Computed values

Cl-substituted Si site at the tetragonal MoSi2(110)–bcc Ta(110) coincidence-lattice interface, A = 1.06 nm² per solute, coincidence lattice of 3:7 surface meshes, azimuthal rotation 24.7°, Ta strained by 1.4% and -3.1% / DFT (r2SCAN) (remark: not checked against measurements; an idealized interface, with no sites tried inside the Ta; the conductor would break within itself first) / segregation energy to the Ta free surface created by fracture, relative to a substitutional solute in bulk MoSi2 (negative if bound): -6.18 eV